ordered Sr$_{0.5}$Ca$_{1.5}$Zn(110) slab [P4mm, tetragonal], 5.3 Å thick | optPBE-vdW (remark: doubtful: it includes the strain energy of another functional's geometry) | surface energy γ 0.57 J m-2
Ag$_2$In(001) slab [Cmcm, orthorhombic], 12.0 Å thick | PET-OMat-S (machine-learned potential) | surface energy γ 0.50 J m-2
Hf$_2$Nb$_2$C$_3$(001) slab [C2/m, monoclinic], 10.7 Å thick | r2SCAN | surface energy γ 2.40 J m-2
Ga2AlBAs4 [R3m], (11-20) surface, 7.7 Å film | BEEF-vdW (remark: doubtful: it includes the strain energy of another functional's geometry) | surface energy γ 0.49 J m-2
vacancy-ordered double perovskite Cs2TeBr6 [Fm-3m], (111) surface, 12.6 Å film | PBEsol | surface energy γ 0.06 J m-2
Y$_3$RuGa$_3$Ge$_2$(10-10) slab [P-62m, hexagonal], 11.9 Å thick | PET-OMAD-S (machine-learned potential) | surface energy γ 1.21 J m-2
AuGaS2 [R-3m], (11-20) surface, 3.6 Å film | optB88-vdW (remark: doubtful: it includes the strain energy of another functional's geometry) | surface energy γ 0.24 J m-2
Pb5SnS6 [P2/m], (110) surface, 3.6 Å film | r2SCAN | surface energy γ 0.49 J m-2
LaInAl(11-20) slab [P-6m2, hexagonal], 7.1 Å thick | PET-OMat-S (machine-learned potential) | surface energy γ 0.87 J m-2
Ba3NF3 [P21/m], (010) surface, 4.0 Å film | r2SCAN | surface energy γ 0.44 J m-2
Si$_4$C$_3$Ge(110) slab [Pmc2$_1$, orthorhombic], 8.6 Å thick | HSE06 | surface energy γ 1.59 J m-2
NaTlO2 [I41/amd], (101) surface, 4.3 Å film | r2SCAN | surface energy γ 0.54 J m-2
Sr$_2$Cu(101) slab [I4/mcm, tetragonal], 10.3 Å thick | N12 (remark: doubtful: it includes the strain energy of another functional's geometry) | surface energy γ 0.45 J m-2
ScTaN2 [P63/mmc], (11-20) surface, 4.6 Å film | r2SCAN | surface energy γ 2.95 J m-2
ordered In$_{0.8}$Ga$_{0.2}$P(100) slab [I-4, tetragonal], 18.3 Å thick | optB88-vdW (remark: doubtful: it includes the strain energy of another functional's geometry) | surface energy γ 0.96 J m-2
Ti$_3$MoCo$_2$(101) slab [P4/mmm, tetragonal], 5.7 Å thick | HSE06 (remark: doubtful: it includes the strain energy of another functional's geometry) | surface energy γ 2.76 J m-2
BaMg$_2$Ge$_2$(100) slab [I4/mmm, tetragonal], 9.2 Å thick | PET-OMat-S (machine-learned potential) | surface energy γ 0.73 J m-2
FrRb$_4$H$_5$(100) slab [Immm, orthorhombic], 4.2 Å thick | r2SCAN | surface energy γ 0.22 J m-2
NbMo2Al8 [C2/m], (100) surface, 13.6 Å film | r2SCAN | surface energy γ 2.20 J m-2
BaSr$_3$Pd(110) slab [Cmc2$_1$, orthorhombic], 7.4 Å thick | PBEsol | surface energy γ 0.53 J m-2
ErNiAl [P-62m], (10-10) surface, 6.0 Å film | SevenNet-l3i5 (machine-learned potential) | surface energy γ 1.15 J m-2
AuIn$_4$Sb(11-20) slab [R-3m, rhombohedral], 6.9 Å thick | r²SCAN+SOC (remark: doubtful: it includes the strain energy of another functional's geometry) | surface energy γ 0.47 J m-2
Ag$_2$HgI$_4$ (silver tetraiodomercurate(II)) [I-42m, tetragonal], (101) surface, 17.0 Å thick | HSE12s (remark: doubtful: it includes the strain energy of another functional's geometry) | surface energy γ 0.07 J m-2
ordered Sr$_3$In$_{0.5}$Al$_{0.5}$(100) slab [I4/mmm, tetragonal], 8.6 Å thick | r2SCAN | surface energy γ 0.46 J m-2